Compound  Space group  System  Functional  Remark  Result
Si(100)-(2×1) slab fully I-capped at the dimers, one I per dimer atom  -  etch step (*Si)2(*SiI)SiI + I(g) → Si-I-Si, with the radical bridging the two atoms whose bond has parted (I• breaking the Si-Si back bond), periodic surface cell, 1.18 nm² in area  RPBE//r²SCAN+rVV10  not checked against measurements; includes the strain of a crowded layer; without the halogen atom's spin-orbit coupling  energy of adsorption before the reaction step (negative if bound) -0.26 eV
monoclinic HfO2  P21/c  In on Hf's site next to Lu on Hf's site, charge -1, spin 1/2, about C1 symmetry, nucleus: O with 2 Hf at 2.01 to 2.13 Å and 1 In at 2.11 Å, 2.85 Å from the atom with the most spin  HSE06  this charge is never the stable one  ¹⁷O isotropic hyperfine coupling constant -6.32 MHz; axial component of the ¹⁷O hyperfine tensor, (A∥ − A_iso)/2 -5.52 MHz; electric quadrupole interaction constant eQV_zz/h of O-17 -2.36 MHz; asymmetry parameter η 0.74; ∫(ρ↑ − ρ↓) dV over the atom's Voronoi cell 0.030 electrons; spin-up minus spin-down s occupation in the atom's PAW sphere 0.001 electrons
amorphous In-Ga-Zn oxide (In:Ga:Zn = 2:1:2)  -  Zn atom (bonded to 4 O at 1.89 to 1.99 Å), defect-free, quenched sample 7  HSE06 on r²SCAN geometries  such values missed their lab check; a learned potential made the glass  ⁶⁷Zn quadrupole coupling C_Q (eQV_zz/h) -16.4 MHz
β-Si3N4(0001) substrate with reactive-site densities of 6.0 NH2/nm² and 6.0 NH/nm²  -  reaction N-H* + HfI4 → N-HfI3* + HI (first ligand exchange), slab model with a 1.50 nm² lateral cell  RPBE//r²SCAN+rVV10  r2SCAN+rVV10 missed its lab check on barriers; a lower path may exist  activation barrier from the adsorbed state 0.71 eV
a single Sn adatom on 4H-SiC(0001), with one H on each top Si atom  -  unreacted with the surface  PBEsol  the same calculation in r2SCAN+rVV10 missed its lab check; the program warned about an electronic state  atomic binding energy to the surface, referenced to the atom in vacuum (positive if bound) 0.50 eV
reaction Al(CH3)3I* + ZrI3* → Al(CH3)2I* + Zr(CH3)I3* on D0₂₃-structured ZrAl3(110) with Al termination  -  -  harmonic transition-state theory on rev-vdW-DF2  this method missed its lab check on barriers; an adsorbate has partly split; the saddle is only one stage's, and another may be higher; the barrier may be too low, as DFT didn't follow the whole path; DFT didn't follow the whole path  log10(k_f/s⁻¹) at 200 °C, per site at unit coverages 7.3; log10(k_f/s⁻¹) at 300 °C, per site at unit coverages 8.0; log10(k_f/s⁻¹) at 400 °C, per site at unit coverages 8.4
single Cu adatom on a 1-ML pseudomorphic Ru overlayer on Ta(110)  -  -  PBEsol  the clean slab's structure differs between functionals; the added element's arrangement is assumed  ΔE for adatom–surface atom exchange 0.450 eV
reconstructed amorphous SiO2 with free OH, plus 2.8 HCl per nm²  -  recoil ejection of HCl from the surface, non-covalently held HCl, kicked as one body along the outward surface normal, Cl depth 1.35 Å from the topmost atom, 1.45 nm² cell, 0 K  r²SCAN molecular dynamics  not checked against measurements; a learned potential made the glass  critical recoil energy 0.693 eV; threshold recoil energy divided by the unrelaxed removal energy 0.97
baddeleyite (zirconium oxide)  -  F_O–Ti_Zr complex, charge -1, spin 1, on the O site with 3 Zr at a mean 2.09 Å, about C1 symmetry, nucleus: Ti with 6 O at 2.14 to 2.29 Å and 1 F at 2.20 Å, part of the defect and with the most spin  r²SCAN on HSE06 geometries  not checked against measurements  quadrupole coupling constant eQV_zz/h for titanium-47 18.3 MHz
Rh(CH2CHCH2)3* → Rh(CH2CHCH2)2* + CH2CHCH2* on NH-precovered Rh(211) (7.9 NH/nm²)  -  slab area 1.78 × 10⁻¹⁴ cm² per cell  rev-vdW-DF2  -  d(Rh–C) at the transition state for the bond being cleaved 2.23 angstrom; imaginary frequency of the transition state (magnitude, rigid slab) 159 cm^-1; net adsorbate charge at the transition state from Bader analysis -0.43 e; zero-point energy contribution to the forward activation barrier -0.03 eV
amorphous Ga-Zn oxide (Ga:Zn = 1:1)  -  Ga atom (neighbours O at 1.82, 1.82 and 1.87 Å; H at 1.66 Å; nearest metal Ga at 3.05 Å; 1.66 Å from the defect) at an O vacancy holding one H (charge +1; as H on metal; the missing O was bonded to 2 Ga and 1 Zn; nearest metals Ga at 1.8 Å, Zn at 2.0 Å, Ga at 2.8 Å, Ga at 3.5 Å and Ga at 3.6 Å)  HSE06 on r²SCAN geometries  such values missed their lab check; a learned potential made the glass  ⁷¹Ga quadrupole coupling constant (C_Q) -12.8 MHz; electric field gradient asymmetry parameter 0.40
bare W(110)  -  B atom (in B2H5; bonded to 3 H and B, and to 3 W of the surface) of the adsorbed product of the step B2H6 → H* + B2H5* (B2H6 dissociates at its B-H bond), coverage 0.88 per nm²  RPBE ΔSCF on r²SCAN+rVV10 geometries  not checked against measurements; the product may have lower forms  work-function-corrected B 1s BE shift (adsorbate-free surface Φ added) relative to B bonded to 4 H and B in gas-phase B2H6 -2.42 eV
clean Si0.5Ge0.5(100)-p(2×2) with asymmetric dimers after uptake of 8.2 Cl/nm²  -  reaction HCl(g) → Cl(surface) + 1/2 H2(g), periodic surface cell, 1.23 nm² in area  rev-vdW-DF2//r²SCAN+rVV10  r2SCAN+rVV10 missed its lab check on metals; a rebuilt layer, which a real surface needn't reach; one random arrangement of the alloy  mean energy of reaction for building up this coverage from zero -1.26 eV
amorphous InGaZnO4  -  Zn atom (bonded to 4 O; 3.46 Å from the defect) at an O vacancy with one H 3.5 Å away (charge -1; as H on metal; the missing O was bonded to 3 In and 1 Ga; the metals nearest to the vacant site are In at 1.6 Å, In at 1.8 Å, In at 2.2 Å, Zn at 3.5 Å and Ga at 3.6 Å)  r²SCAN  such values missed their lab check; a learned potential made the glass; metals trap two of the electrons, and in HSE06 such forms are almost never as stable as charge +1  ⁶⁷Zn quadrupole coupling C_Q (eQV_zz/h) -14.2 MHz; electric field gradient asymmetry parameter 0.60
Ru(0001), with a quarter layer of O in hcp hollows (2×2)  -  surface O atom (bonded to Ru, and to C of the adsorbate; 0.8 Å above the adsorbate-free surface's top heavy atom) beside reacted dicobalt hexacarbonyl tert-butylacetylene (split into C12H9Co2O6 (on O and Ru) and H (on Ru)), coverage 0.57 per nm²  RPBE ΔSCF on r²SCAN+rVV10 geometries  its lab check passed, but had no case like this; other products may be lower  E_B(O 1s) (E_F = 0, calibrated to one experimental line) 530.63 eV
bare Ir(111) surface  -  band of the antisymmetric C-H stretch of CH3 bonded to Si (6 modes per cell) at the reacting site after the step SiHMe3 → SiMe3* + H*, computational cell 1.0 nm² in area  r²SCAN+rVV10  such values missed their lab check in r2SCAN+rVV10; the product may have lower forms  mean harmonic wavenumber weighted by IR intensity 3063 cm^-1; anharmonic frequency (Morse estimate) 2932 cm^-1; harmonic wavenumber after deuteration (H → D) 2265 cm^-1
amorphous oxide with a metal composition of In:Ga:Zn = 1:4:1  -  O atom (bonded to 1 In, 1 Ga and 1 Zn; 2.89 Å from the defect) at an O vacancy (charge 0; the missing O was bonded to 2 Ga and 1 Zn; nearest metals Zn at 1.3 Å, Ga at 1.5 Å, Ga at 2.9 Å, Ga at 3.2 Å and Ga at 3.3 Å)  r²SCAN  such values missed their lab check; a learned potential made the glass  electric quadrupole coupling constant C_Q of the O-17 nucleus 4.99 MHz; electric field gradient asymmetry parameter 0.18
AlN(10-10), with one F on each top Al and one H on each top N  -  surface Al atom (bonded to 3 N, and to Cl of the adsorbate; 1.5 Å below the adsorbate-free surface's top heavy atom) beside reacted SiH2Cl2 (split into ClFH2Si (with F from the slab, with no bond to the surface) and Cl (on Al)), coverage 1.08 per nm²  HSE06 ΔSCF on r²SCAN+rVV10 geometries  its lab check passed, but had no case like this; its calibration, in a metal, may not carry over; other products may be lower  Al 2p3/2 binding energy (referenced to the vacuum level of the adsorbate-free surface, calibrated to one measured line) 80.39 eV
a shorted capacitor of wurtzite Al0.86Sc0.14N (0001) between Al(111) electrodes  -  8 cation planes thick, ordered alloy with zigzag chains of the rarer cation, fcc Al strained to fit the film, abrupt single-domain model  r²SCAN+rVV10  not checked against measurements; an electrode reconstructed  out-of-plane zero-field polarization of the structure at the film center, relative to the layered hexagonal phase 124.0 μC cm⁻²; electric displacement field (D) at the film midplane 124.7 μC cm⁻²; out-of-plane lattice strain in the center of the film relative to bulk under the same in-plane strain 0.1 %
GaN(10-10) (clean surface)  -  surface Ga atom (bonded to 4 N, and to Al of the adsorbate; 1.1 Å below the adsorbate-free surface's top heavy atom) beside reacted AlMe2Cl (split into CH3AlCl (on Ga and N) and CH3 (on Ga)), surface coverage 1.01 nm⁻²  r²SCAN ΔSCF on r²SCAN+rVV10 geometries  its lab check passed, but had no case like this; other products may be lower  Ga 2p3/2 BE shift from the substrate signal 0.24 eV; initial-state Ga 2p3/2 chemical shift referenced to the substrate signal 0.26 eV; core-hole screening contribution to the Ga 2p3/2 BE shift relative to the substrate signal -0.02 eV
cleavage of adsorbed Al(CH3)2Cl to adsorbed Al(CH3)2 plus adsorbed Cl on Al/Ni-terminated NiAl(110) precovered to 2.4 dmap per nm²  -  1.64 nm² cell, dmap: 1-dimethylamino-2-propoxide  r²SCAN+rVV10//rev-vdW-DF2  the same calculation in rev-vdW-DF2 missed its lab check on clean surfaces' barriers; the layer has a lower arrangement that the search missed; any barrier to entering the layer is left out  E_TS − E(gas-phase reactant) -0.54 eV
the gas-phase oxidative addition Ir(Me-amd)(CO) + CH3CH2I → Ir(Me-amd)(C2H5)I(CO)  -  Me-amd: N,N'-dimethylacetamidinate  r²SCAN-D4//ωB97X-D3(BJ)  the same calculation in ωB97M-V missed its lab check on activation energies; backside and radical paths weren't searched  ΔH‡(298 K) relative to separated reactants on the singlet surface -72.2 kJ mol⁻¹
amorphous In-Ga oxide (In:Ga = 2:1)  -  O atom (bonded to 3 In and 1 Ga; 3.09 Å from the defect) (the lower in coupling of 2 such) at an O vacancy holding one H (charge +1; as H on metal; the missing O was bonded to 2 In and 1 Ga; nearest metals Ga at 1.9 Å, In at 2.1 Å, In at 2.7 Å, In at 3.3 Å and In at 3.5 Å)  HSE06 on r²SCAN geometries  such values missed their lab check; a learned potential made the glass  electric quadrupole coupling constant C_Q of the O-17 nucleus 2.34 MHz
C at an interstitial site near the interface between (0001)-oriented 4H-SiC and its Al2O3 overlayer  -  2.8 Å into the amorphous Al2O3 from interface 1, the Si face, (0001), of 4H-SiC against Al2O3, bonded to 1 Al + 2 O at charge +2, bonded to 2 Al + 1 H + 1 O at charge -2  HSE06  one site in one model  M_tot (spin) for charge state +1 1 Bohr magnetons; shortest interatomic distance from the C atom to a bonded neighbour, O, charge state +1 1.383 angstrom; intrinsic atomic orbital (IAO) partial charge of C in charge state +1 -0.02 e; Hirshfeld spin moment of the C atom carrying the most spin, charge state +1 0.56 Bohr magnetons